{"compound": "trigonal AlB2N2P", "space_group": "P3m1", "system": "biaxially strained by -3% in the (0001) plane", "method": "LAK", "volume [A^3/atom]": 9}